Simulation summary

crystal  space group  system  functional  result
Mn$_{3}$O$_{6}$Rb  Cmcm  -  r2SCAN  largest local moment 3.18 Bohr magnetons; spontaneous magnetization 0.00 T; energy advantage of parallel spin alignment over the best alternative arrangement -41 meV per magnetic atom
FeS$_{3}$Sn  Cc  -  r2SCAN  volume 19.9 Å³/atom
Ac3NS3  P63/m  -  r2SCAN  volume 31.4 Å³/atom
VCl4  P2/m  -  r2SCAN+U+rVV10  mass density 2.76 g/cm3; formation energy with respect to competing phases -15 meV per atom
GeMnSr  P4/nmm  transition: Néel  r2SCAN fit to orders  mean-field T_N from exchange constants fitted to magnetic orderings 984 K; Weiss temperature θ from a fit to spin-configuration energies -1277 K; magnon bandwidth from energy mapping 111 meV; magnon velocity from energy mapping 20.2 km/s
AuCs$_{4}$I$_{3}$  Pm-3m  -  r2SCAN+rVV10  magnetization M 0.00 μB per atom
Cl$_{6}$Cs$_{2}$CuIn  R-3m  -  HSE06  theoretical band gap 1.85 eV
BiCaRb  P4/nmm  -  r2SCAN+rVV10  volume 42.0 Å³/atom
SiH$_{3}$Br (silyl bromide)  Cmc2$_{1}$  -  r2SCAN+rVV10  magnetization M 0.00 μB per atom
GdBi2O4I  P4/mmm  -  r2SCAN  theoretical minimum direct energy gap 2.17 eV
Ca$_{2}$S$_{4}$SnTl$_{2}$  P-3m1  -  r2SCAN+rVV10  volume 25.9 Å³/atom
Li$_{2}$S$_{3}$Si  Cmc2$_{1}$  -  r2SCANh  magnetization M 0.00 μB per atom